We ran r²SCAN on N8Sc3Ti4W in C2/m and found that its formation enthalpy is -1.8 eV/atom. When a F vacancy (VF) in cadmium hydroxyfluoride in P2_12_12_1 is calculated with the study of a defect in DD-RSH-CAM (in r2SCAN's lattice), the donor level below the CBM (DD-RSH-CAM) is 0.90 eV, the acceptor charge transition level (CTL) of the defect above E_V in DD-RSH-CAM is 5.36 eV and the deepest defect level from the nearest band edge (DD-RSH-CAM) is 0.90 eV.